DFT results

[GGA-PBEsol] PbSi₃C₄ (P3m1, trigonal): elastic constant C13 = 60.42 GPa, elastic constant C33 = 443.4 GPa, elastic constant C44 = 103.4 GPa, Poisson's ratio (Hill average) = 0.207, longitudinal speed of sound in a polycrystal = 7.786 km/s, transverse speed of sound in a polycrystal = 4.731 km/s